Calculated properties

Crystal	Case	Method	Remark	Barrier height for migration [eV]
cubic titanium monocarbide	vacancy-mediated O diffusion on the C sublattice, path: the lowest for long-range travel	DFT (PBEsol)	not checked against measurements	3.23